| Formula | Symmetry | Theory | Mean distance from Co to its 8 nearest neighbours [Å] |
|---|---|---|---|
| Sc3Co2PdAg3Zn3 | Imm2 | r²SCAN | 2.733 |